Computed values

| formula | space group | case | expt. | method | remark | result |
|---|---|---|---|---|---|---|
| orthorhombic TbNiC2 (terbium nickel carbide) | Amm2 | - | - | r2SCAN | - | enthalpy of formation -0.45 eV/atom |
| Al2O3: α-Al2O3 with 1 Mg and 2 H added, and 1 Al removed, in charge state +1, structure 182edf | - | - | - | Our DFT code (PBEsol) | - | total energy change from the initial state -0.07 eV |
| orthorhombic intermetallic ScNiGa2 | Cmcm | - | - | r2SCAN | - | ρ_calc 6.60 g cm⁻³; decomposition energy ΔE_d (compound minus competing phases) -44 meV per atom; cohesive energy 4.28 eV/atom; DOS at E_F 0.37 per eV per atom |
| A15 BeMo3 | - | - | - | r2SCAN | - | magnetic moment 0.00 Bohr magnetons per atom |
| MgZnTe2 | I-42d | Sb on Te's site | - | the study of a defect (r²SCAN+rVV10, against HSE06's band edges, with one trapped carrier's self-interaction removed) | - | defect formation energy E_f (E_F at midgap, most favorable chemical potentials) 0.64 eV |
| EuO | Fm-3m | - | density 8.16 g/cm³ (cubic, theoretical density) | r2SCAN | - | ρ_calc 8.68 g cm⁻³; decomposition energy ΔE_d (compound minus competing phases) -105 meV per atom; cohesive energy 5.54 eV/atom; DOS at E_F 0.47 per eV per atom |
| orthorhombic Pd2B (palladium boride) | Pnnm | (010) surface | - | PBE | - | work function φ 4.53 eV |
| sodium-doped SnS containing 30 mol% SnSe, with a dopant concentration of 10^18.4 cm⁻³, grown at 300 °C and anion share 1 | - | - | - | VASP (PBEsol) | an upper limit | log10 of the compensating charge concentration in cm⁻³ 12 |
| orthorhombic Tl2U2O7 (thallium uranium oxide) | Imma | - | - | PBEsol | - | ρ_calc 8.71 g cm⁻³ |
| Cu Σ5(210) with Ca and S | - | - | - | PBE | - | interfacial separation energy 1.39 J m⁻²; GB segregation energy -1.83 eV per solute; GB embrittlement potency 0.872 eV per solute; segregation energy for the most loosely bound solute -1.90 eV |
| Σ5(310) Ag boundary containing Y solute | - | - | - | VASP (PBEsol) | - | grain boundary energy -0.083 J m⁻²; interfacial separation energy 2.39 J m⁻²; GB segregation energy -1.17 eV per solute; segregation energy for the most loosely bound solute -1.17 eV |
| GaIn3Sb4 subjected to a strain of −2% | - | - | - | HSE with spin-orbit coupling, exact exchange interpolated by composition | - | intervalley separation from Γ to the lowest X or L valley 0.173 eV |
| trigonal BaSi2 | P-3m1 | (10-10) surface | - | PBE | - | surface formation energy 0.57 J m⁻² |
| silicon containing 10^16 Al atoms/cm³ and 10^18.1 Sb atoms/cm³ as grown in a 10^−3.5 bar hydrogen ambient at 400 °C | - | - | - | VASP (PBEsol with hybrid band edges) | - | log10 of the hole concentration in cm⁻³ 3.112; acceptor ionization energy E_A 0.0327 eV; common logarithm of the solubility per cubic centimeter 14.07; dopant chemical potential relative to saturation 0.382 eV |
| NiAs-type PtSb(10-10) surface | - | - | - | PBE | - | work function φ 4.47 eV |
| Ge in Si(001) (strain −1%, Δμ_As = −0.08 eV) | - | - | - | Our DFT code (LDA) | - | γ 0.457 J m⁻²; chemical potential Δμ at clearing -0.947 eV; average surface stress σ_s 1.90 N/m; distance in Δμ to the closest phase boundary 0.87 eV; segregation energy ΔE_seg -0.00720 eV |
| cubic magnesium tungsten oxide (MgWO4) | F-43m | - | - | r2SCAN | - | m*_DOS,e 5.75 m_e; smallest principal value of the conduction-band effective mass tensor 2.93 m_e; m*_e along the heaviest axis 2.93 m_e; splitting between the lowest and next conduction bands at the conduction band minimum 0.60 eV; hole DOS mass 16.49 m_e; hole effective mass in the lightest direction 3.83 m_e |
| Ra2FeNbO6 | I4/mmm | - | - | r2SCAN | - | volume 14.0 A^3/atom |
| HfO2: polar orthorhombic HfO2 with 1 La and 2 O added, and 1 Hf removed, in charge state −1, structure 3b1dab | - | - | - | Our DFT code (PBEsol) | - | total energy change from the initial state -0.24 eV |
| CuGaO2, doped with 10^20.7 cm⁻³ Mg and 10^17.4 cm⁻³ Ag, grown at 1100 °C with anion share 0.6 and copper share 1 and 10^−0.5 bar of hydrogen | - | - | - | Our DFT code (r²SCAN) | hydrogen from H2 or its compound with the anion, whichever gives it the lower chemical potential | log10 of the hole concentration in cm⁻³ 20.28; dopant chemical potential relative to saturation -0.602 eV |
| cubic Sn2Ca6ON | Fm-3m | - | - | r2SCAN | - | volume 22.8 A^3/atom |
| tetragonal YUO4 (yttrium uranium oxide) | P4/mmm | - | - | r2SCAN | - | enthalpy of formation -3.77 eV/atom |
| YNi4Cd | F-43m | - | - | r2SCAN | - | theoretical bandgap 0.00 eV |
| rhombohedral thallium(III) oxychloride (TlOCl) | R-3m | - | - | an optimally tuned hybrid with spin-orbit coupling | - | theoretical bandgap 2.52 eV |
| tetragonal intermetallic Ca2PtPb | P4/mmm | - | - | r2SCAN | - | ρ_calc 7.97 g cm⁻³; decomposition energy ΔE_d (compound minus competing phases) 23 meV per atom; cohesive energy 3.97 eV/atom; DOS at E_F 0.34 per eV per atom |
| rhombohedral intermetallic LaCo3 | R-3m | - | - | r2SCAN | - | volume 17.7 A^3/atom |
| rhombohedral W2CO2 | R-3m | - | - | r2SCAN | - | theoretical bandgap 0.00 eV |
| cubic TiNH(110) surface | F-43m | - | - | r²SCAN+rVV10 | - | surface formation energy 1.15 J m⁻² |
| Mg2(fumarate)(terephthalate)(tetrazine) | - | - | - | Our DFT code (PBE-D3) | - | binding energy E_b of adsorbed NF3 15.9 kJ/mol; binding energy E_b of adsorbed CHF3 32.2 kJ/mol; mass density (ρ) 0.702 g cm⁻³; pore limiting diameter 5.1 Å |
| Nb2O4BrCl | Pmn21 | - | - | r²SCAN+rVV10 | - | theoretical bandgap 2.41 eV |
| cubic MgRbBO3 | P213 | - | - | r²SCAN (on a learned potential's structures, which DFT didn't relax again where its forces were small, with any size correction from that potential's own relaxations) | - | Mg vacancy migration barrier 3.96 eV |
| cubic LaYbBiTe (lanthanum ytterbium bismuth telluride) | F-43m | - | - | r²SCAN+rVV10 | - | ρ_calc 8.08 g cm⁻³; decomposition energy ΔE_d (compound minus competing phases) 44 meV per atom; cohesive energy 4.41 eV/atom; DOS at E_F 0.74 per eV per atom |